Task: estimate the r²SCAN result for a H interstitial paired with an O self-interstitial (H_i–O_i) in cubic In2O3 (charge -1, C3 symmetry, local vibrational mode: the highest of 5, mainly a stretch of O-H).
Answer: anharmonic fundamental wavenumber (along this mode alone) 3530 cm-1, anharmonic first-overtone wavenumber 6891 cm-1, anharmonic fundamental wavenumber (with D in place of H) 2601 cm-1, anharmonic H/D wavenumber ratio 1.357 and anharmonic change of the wavenumber (from the harmonic one) -4.4 %

Q: What does r²SCAN give for a P atom occupying a Ge lattice site paired with a H interstitial (P_Ge–H_i) in zinc-blende GeSi (an ordered alloy, charge 0, C3v symmetry, local vibrational mode: the highest of 4, mainly a stretch of Si-H) (remark: the neighbours' giving way would lower it by roughly 2%)?
A: The anharmonic fundamental wavenumber (along this mode alone) is 1761 cm-1, the anharmonic first-overtone wavenumber is 3433 cm-1, the anharmonic fundamental wavenumber (with D in place of H) is 1281 cm-1, the anharmonic H/D wavenumber ratio is 1.375 and the anharmonic change of the wavenumber (from the harmonic one) is -5.0 %.

Q: What does r²SCAN give for C on O's site next to interstitial H in monoclinic ZrO2 [P21/c] (charge -1, at a 4-fold site of O, C1 symmetry, local vibrational mode: the highest of 2, mainly a stretch of C-H) (remark: the structure may be metastable in r2SCAN)?
A: The anharmonic fundamental wavenumber (along this mode alone) is 2846 cm-1, the anharmonic first-overtone wavenumber is 5557 cm-1, the anharmonic fundamental wavenumber (with D in place of H) is 2116 cm-1, the anharmonic H/D wavenumber ratio is 1.345 and the anharmonic change of the wavenumber (from the harmonic one) is -4.5 %.

Q: What does r²SCAN give for a vacancy on the Si sublattice paired with a H interstitial (V_Si–H_i) in 4H-CSi (4H polytype, charge -2, C1 but nearly Cs symmetry, local vibrational mode: the highest of 3, mainly a stretch of C-H)?
A: The anharmonic fundamental wavenumber (along this mode alone) is 2806 cm-1, the anharmonic first-overtone wavenumber is 5452 cm-1, the anharmonic fundamental wavenumber (with D in place of H) is 2089 cm-1, the anharmonic H/D wavenumber ratio is 1.344 and the anharmonic change of the wavenumber (from the harmonic one) is -5.2 %.

Q: What does r²SCAN give for a H interstitial paired with a H interstitial (H_i–H_i) in theta-Al2O3 (charge 0, Cs symmetry, local vibrational mode: the highest of 5, mainly a stretch of H-H)?
A: The anharmonic fundamental wavenumber (along this mode alone) is 4208 cm-1, the anharmonic first-overtone wavenumber is 8214 cm-1, the anharmonic fundamental wavenumber (with D in place of both H) is 3020 cm-1, the anharmonic H/D wavenumber ratio is 1.393 and the anharmonic change of the wavenumber (from the harmonic one) is -4.6 %.

Task: estimate the r²SCAN result for a Na atom occupying a Zn lattice site paired with a H interstitial (Na_Zn–H_i) in B4 OZn (charge 0, Cs symmetry, local vibrational mode: the highest of 4, mainly a stretch of O-H).
Answer: anharmonic fundamental wavenumber (along this mode alone) 3396 cm-1, anharmonic first-overtone wavenumber 6602 cm-1, anharmonic fundamental wavenumber (with D in place of H) 2508 cm-1, anharmonic H/D wavenumber ratio 1.354 and anharmonic change of the wavenumber (from the harmonic one) -5.0 %

Task: estimate the r²SCAN result for a C atom occupying a N lattice site paired with a H interstitial (C_N–H_i) in wurtzite AlN [P63mc, no. 186] (charge 0, Cs symmetry, local vibrational mode: the only one, mainly a stretch of C-H).
Answer: anharmonic fundamental wavenumber (along this mode alone) 2937 cm-1, anharmonic first-overtone wavenumber 5747 cm-1, anharmonic fundamental wavenumber (with D in place of H) 2185 cm-1, anharmonic H/D wavenumber ratio 1.345 and anharmonic change of the wavenumber (from the harmonic one) -4.2 %

Q: What does r²SCAN give for a N atom occupying a Se lattice site paired with a H interstitial (N_Se–H_i) in zinc-blende SeZn [F-43m, no. 216] (charge 0, C3v symmetry, local vibrational mode: the highest of 4, mainly a stretch of N-H)?
A: The anharmonic fundamental wavenumber (along this mode alone) is 3193 cm-1, the anharmonic first-overtone wavenumber is 6224 cm-1, the anharmonic fundamental wavenumber (with D in place of H) is 2362 cm-1, the anharmonic H/D wavenumber ratio is 1.352 and the anharmonic change of the wavenumber (from the harmonic one) is -4.7 %.